Computed values

r2SCAN meta-GGA run on TiNb2O6 [P42/mnm] finished: formation energy = -2.94 eV/atom
r²SCAN+rVV10 run on Hg3GaAsSCl4 [P63mc] finished: formation energy = -0.84 eV/atom
r2SCAN meta-GGA run on Zr2Pt [Pnma], no spin finished: formation energy = -0.81 eV/atom
DFT (PBE) run on PbI2 [P-62c] finished: formation energy = -0.57 eV/atom; vs measured: PbI2 (P-3m1): formation enthalpy -175.48 kJ/mol (298 K)
DFT (PBE) run on A15 Nb3Au finished: formation energy = -0.11 eV/atom
DFT (PBE) run on Li5Zn2Al [R-3m] finished: formation energy = -0.17 eV/atom
HSE06 hybrid DFT run on Ra2SnO4 [I4/mmm] finished: formation energy = -2.27 eV/atom
r2SCAN meta-GGA run on Eu2OI2 [Ibam] finished: formation energy = -2.36 eV/atom